DFT results

HISS gives the Ti-Cr compound Ti2Cr (Cmcm, orthorhombic) (remark: without LO-TO splitting) a highest Γ-point phonon frequency of 337 cm^-1.
r²SCAN gives Ga4InAsSb4 (R3m, rhombohedral) (remark: without LO-TO splitting) a highest Γ-point phonon frequency of 248 cm^-1.